Computed values

At the r²SCAN level, a self-supporting film (orientation (111), thickness 1.18 nm) of molybdenum (Mo) (space group Im-3m) ([1-21] transport, 13 ML slab, 300 K) (remark: not checked against measurements) shows a ballistic-limit G/W of 7.23 G₀/nm, a ballistic conductance per unit cross-sectional area of 0.473 ×10¹⁵ S/m², a ballistic conductance per area normalized to the bulk value of 0.397 and a CRTA conductivity divided by the bulk value at identical τ of 0.141.